Calculated properties

crystal  method  E_form [eV/atom]
Heusler Li2CaSn  PBE  -0.51